{"formula": "the gas-phase ligand exchange Rh(cod)Cp + Al(CH3)3 → Rh(CH3)(cod) + Al(CH3)2Cp", "case": "cod: 1,5-cyclooctadiene", "xc": "r²SCAN-D4//ωB97X-D3(BJ)", "remark": "not checked against measurements", "reaction enthalpy at 298 K [kJ/mol]": 145.5}
{"formula": "gas-phase reaction WF6 + cyclo[NHSiH2NHSiH2] → W(cyclo[NSiH2NHSiH2])F5 + HF", "case": "second reactant: a molecular model of a silazane ring of two Si; surface modeled: silicon nitride", "xc": "PBE0-D3(BJ)//ωB97X-D3(BJ)", "remark": "not checked against measurements; a structure keeps a stray imaginary mode", "reaction enthalpy at 298 K [kJ/mol]": 12.6}
{"formula": "gas-phase reaction Ir(thd)(cod) + H2 → IrH(cod) + Hthd", "case": "cod: 1,5-cyclooctadiene, thd: 2,2,6,6-tetramethyl-3,5-heptanedionato", "xc": "PBE0-D3(BJ)", "remark": "not checked against measurements", "reaction enthalpy at 298 K [kJ/mol]": 179.9, "reaction entropy at 298 K and 1 bar [J/(mol K)]": 93}
{"formula": "gas-phase reaction MoO(OiPr)4 → MoO(OH)(OiPr)3 + propene", "xc": "PBE0-D3(BJ)", "remark": "not checked against measurements", "reaction enthalpy at 298 K [kJ/mol]": 82.4, "reaction entropy at 298 K and 1 bar [J/(mol K)]": 193}
{"formula": "gas-phase reaction SnMe(NMe2)3 + H2O → Sn(NMe2)3(OH) + CH4", "xc": "CCSD(T)//PBE0-D3(BJ)", "remark": "not checked against measurements", "reaction enthalpy at 298 K [kJ/mol]": -42.4}
{"formula": "the gas-phase protolysis Ru(EtCp)(dmpd) + CH3OH → Ru(CH3O)(dmpd) + EtCpH", "case": "EtCpH: 1-ethylcyclopentadiene, dmpd: 2,4-dimethylpentadienyl", "xc": "ωB97M-V//ωB97X-D3(BJ)", "remark": "this method missed its lab check on transition metals' reaction enthalpies", "reaction enthalpy at 298 K [kJ/mol]": 218.4, "Gibbs energy of reaction at 100 °C and 1 bar [kJ/mol]": 203.9, "Gibbs energy of reaction at 200 °C and 1 bar [kJ/mol]": 200.5, "Gibbs energy of reaction at 300 °C and 1 bar [kJ/mol]": 197.3, "Gibbs energy of reaction at 400 °C and 1 bar [kJ/mol]": 194.2}
{"formula": "gas-phase reaction SiBr(CH3)3 → C2H6 + SiBrCH3", "xc": "CCSD(T)//PBE0-D3(BJ)", "remark": "not checked against measurements", "reaction enthalpy at 298 K [kJ/mol]": 243.1}
{"formula": "gas-phase reaction BiH2(nPr) → BiH + C3H8", "xc": "r²SCAN-D4//PBE0-D3(BJ)", "remark": "not checked against measurements; spin-orbit coupling is treated only roughly", "reaction enthalpy at 298 K [kJ/mol]": -26.2}
{"formula": "gas-phase reaction SiCl(CH3)3 + Si(O)(OSiH3)3 → SiCl(CH2)(CH3)2 + Si(OH)(OSiH3)3", "case": "second reactant: a molecular model of a non-bridging oxygen, which is an Si-O radical; surface modeled: silica", "xc": "CCSD(T)//ωB97X-D3(BJ)", "remark": "not checked against measurements", "reaction enthalpy at 298 K [kJ/mol]": -91.0}
{"formula": "gas-phase reaction CH2CHCHCHCCH → CH2CHCCCCH + H2", "xc": "RPBE//PBE0-D3(BJ)", "remark": "not checked against measurements", "reaction enthalpy at 298 K [kJ/mol]": 145.3}
{"formula": "gas-phase reaction NH3 + SiF(OSiH3)3 → HF + Si(NH2)(OSiH3)3", "case": "second reactant: a molecular model of a fluoride; surface modeled: silica", "xc": "PBE0-D3(BJ)//ωB97X-D3(BJ)", "remark": "not checked against measurements", "reaction enthalpy at 298 K [kJ/mol]": 78.0}
{"formula": "gas-phase reaction HCl + cyclo[CH2SiH2CH2SiH2] → CH3SiH2CH2SiH2Cl", "case": "second reactant: a molecular model of a carbosilane ring of two Si; surface modeled: a low-k organosilicate", "xc": "ωB97M-V//ωB97X-D3(BJ)", "remark": "not checked against measurements", "reaction enthalpy at 298 K [kJ/mol]": -175.8, "Gibbs energy of reaction at 100 °C and 1 bar [kJ/mol]": -132.4, "Gibbs energy of reaction at 200 °C and 1 bar [kJ/mol]": -120.2, "Gibbs energy of reaction at 300 °C and 1 bar [kJ/mol]": -107.9, "Gibbs energy of reaction at 400 °C and 1 bar [kJ/mol]": -95.6}
{"formula": "the gas-phase reaction BCl2(OiPr) → BCl2(OH) + propene", "xc": "r²SCAN-D4//PBE0-D3(BJ)", "remark": "not checked against measurements", "reaction enthalpy at 298 K [kJ/mol]": 72.4}
{"formula": "the gas-phase reaction HfCpCl3 + cyclo[NHSiH2NHSiH2] → Hf(NHSiH2NHSiH2Cl)CpCl2", "case": "second reactant: a molecular model of a silazane ring of two Si; surface modeled: silicon nitride", "xc": "PBE0-D3(BJ)//ωB97X-D3(BJ)", "remark": "not checked against measurements; the new group bends back onto the metal, which a surface may not allow; a structure keeps a stray imaginary mode", "reaction enthalpy at 298 K [kJ/mol]": -82.6}
{"formula": "gas-phase reaction GeCl3(OEt) → GeHCl3 + MeCHO", "xc": "ωB97M-V//PBE0-D3(BJ)", "remark": "not checked against measurements", "reaction enthalpy at 298 K [kJ/mol]": 98.3, "Gibbs energy of reaction at 298 K and 1 bar [kJ/mol]": 48, "Gibbs energy of reaction at 500 K and 1 bar [kJ/mol]": 12, "Gibbs energy of reaction at 700 K and 1 bar [kJ/mol]": -24}
{"formula": "gas-phase reaction Nb(NtBu)(NEt2)3 + SiH4 → Nb(NtBu)H(NEt2)2 + SiH3(NEt2)", "xc": "ωB97M-V//PBE0-D3(BJ)", "remark": "not checked against measurements", "reaction enthalpy at 298 K [kJ/mol]": 44.8, "Gibbs energy of reaction at 298 K and 1 bar [kJ/mol]": 30, "Gibbs energy of reaction at 500 K and 1 bar [kJ/mol]": 18, "Gibbs energy of reaction at 700 K and 1 bar [kJ/mol]": 6}
{"formula": "gas-phase ligand-exchange reaction RhCl₃ + Al(C₂H₅)₃ → Rh(C₂H₅)Cl₂ + Al(C₂H₅)₂Cl", "xc": "PW6B95-D3(BJ)//ωB97X-D3(BJ)", "remark": "not checked against measurements; a ground state's spin is unsure", "reaction enthalpy at 298 K [kJ/mol]": -202.2}
{"formula": "the gas-phase reaction Si(CH3)2(N(CH3)2)2 + SiF(OH)(OSiH3)2 → Si(CH3)2(N(CH3)2)(OSiF(OSiH3)2) + HN(CH3)2", "case": "second reactant: a molecular model of a silanol beside a fluoride; surface modeled: silica", "xc": "PW6B95-D3(BJ)//ωB97X-D3(BJ)", "remark": "not checked against measurements", "reaction enthalpy at 298 K [kJ/mol]": -85.6}
{"formula": "the gas-phase reaction InCl3 + NH3 → InCl2(NH2) + HCl", "xc": "CCSD(T)//PBE0-D3(BJ)", "remark": "not checked against measurements", "reaction enthalpy at 298 K [kJ/mol]": 83.0}
{"formula": "insertion reaction RhCl(CO)₂ + SiH₂ → Rh(SiH₂Cl)(CO)₂ in the gas phase", "xc": "ωB97M-V//ωB97X-D3(BJ)", "remark": "this method missed its lab check on transition metals' reaction enthalpies; the bond is only partly broken in the product", "reaction enthalpy at 298 K [kJ/mol]": -301.9, "Gibbs energy of reaction at 100 °C and 1 bar [kJ/mol]": -240.2, "Gibbs energy of reaction at 200 °C and 1 bar [kJ/mol]": -223.2, "Gibbs energy of reaction at 300 °C and 1 bar [kJ/mol]": -206.4, "Gibbs energy of reaction at 400 °C and 1 bar [kJ/mol]": -189.6}
{"formula": "the gas-phase reaction BH2(NiPr2) → BH2(NHiPr) + propene", "xc": "ωB97M-V//PBE0-D3(BJ)", "remark": "not checked against measurements", "reaction enthalpy at 298 K [kJ/mol]": 68.0, "Gibbs energy of reaction at 298 K and 1 bar [kJ/mol]": 11, "Gibbs energy of reaction at 500 K and 1 bar [kJ/mol]": -28, "Gibbs energy of reaction at 700 K and 1 bar [kJ/mol]": -67}
{"formula": "gas-phase reaction ZnH(OEt) → ZnH2 + MeCHO", "xc": "CCSD(T)//PBE0-D3(BJ)", "remark": "not checked against measurements", "reaction enthalpy at 298 K [kJ/mol]": 113.9}
{"formula": "gas-phase reaction Hf(NHtBu)(OMe)3 → Hf(NH2)(OMe)3 + Me2C=CH2", "xc": "r²SCAN-D4//PBE0-D3(BJ)", "remark": "not checked against measurements", "reaction enthalpy at 298 K [kJ/mol]": 68.2}
{"formula": "the gas-phase abstraction SiH2Cl2 + OH → SiHCl2 + H2O", "xc": "ωB97M-V//ωB97X-D3(BJ)", "reaction enthalpy at 298 K [kJ/mol]": -103.7, "Gibbs energy of reaction at 100 °C and 1 bar [kJ/mol]": -109.3, "Gibbs energy of reaction at 200 °C and 1 bar [kJ/mol]": -110.7, "Gibbs energy of reaction at 300 °C and 1 bar [kJ/mol]": -112.0, "Gibbs energy of reaction at 400 °C and 1 bar [kJ/mol]": -113.2}
{"formula": "the gas-phase abstraction Ni(dmap)2 + H → Ni(CH3N(CH3)CHCH(CH3)O)(dmap) + H2", "case": "dmap: 1-dimethylamino-2-propoxide", "xc": "ωB97M-V//ωB97X-D3(BJ) (ωB97X-V for some structures)", "remark": "this method missed its lab check on transition metals' reaction enthalpies; spin-contaminated", "reaction enthalpy at 298 K [kJ/mol]": -42.0, "Gibbs energy of reaction at 100 °C and 1 bar [kJ/mol]": -62.4, "Gibbs energy of reaction at 200 °C and 1 bar [kJ/mol]": -67.5, "Gibbs energy of reaction at 300 °C and 1 bar [kJ/mol]": -72.6, "Gibbs energy of reaction at 400 °C and 1 bar [kJ/mol]": -77.6}
{"formula": "gas-phase reaction Al(C2H5)2Cp → Al(C2H5)2 + Cp", "xc": "r²SCAN-D4//PBE0-D3(BJ)", "remark": "not checked against measurements", "reaction enthalpy at 298 K [kJ/mol]": 322.7}
{"formula": "the gas-phase reaction WOBr4 → WOBr3 + Br", "xc": "CCSD(T)//PBE0-D3(BJ)", "remark": "not checked against measurements", "reaction enthalpy at 298 K [kJ/mol]": 201.2}
{"formula": "the gas-phase silylation WBr5 + Si2H6 → W(SiH3)Br4 + SiH3Br", "xc": "r²SCAN-D4//ωB97X-D3(BJ)", "remark": "not checked against measurements; strong spin-orbit coupling is left out", "reaction enthalpy at 298 K [kJ/mol]": -5.3}
{"formula": "gas-phase ligand-exchange reaction Zn(C₂H₅)₂ + BH₃ → ZnH(C₂H₅) + BH₂CH₂CH₃", "xc": "PBE0-D3(BJ)//ωB97X-D3(BJ)", "remark": "not checked against measurements", "reaction enthalpy at 298 K [kJ/mol]": -43.3}
{"formula": "the gas-phase reaction CH3C(O)CHCO → CH3C(CH)O + CO", "xc": "optB88-vdW//PBE0-D3(BJ)", "remark": "not checked against measurements; a ground state's spin is unsure", "reaction enthalpy at 298 K [kJ/mol]": 336.8}
{"formula": "the gas-phase addition Ta((CH3)3CN)(N(CH3)2)3 + NH3 → Ta((CH3)3CNH)(N(CH3)2)3(NH2)", "xc": "PBE0-D3(BJ)//ωB97X-D3(BJ)", "remark": "not checked against measurements", "reaction enthalpy at 298 K [kJ/mol]": -40.6}
{"formula": "the gas-phase reaction Al(CH3O)Cl2 → Al(HCHO)Cl + HCl", "xc": "r²SCAN+rVV10//PBE0-D3(BJ)", "remark": "not checked against measurements", "reaction enthalpy at 298 K [kJ/mol]": 379.3}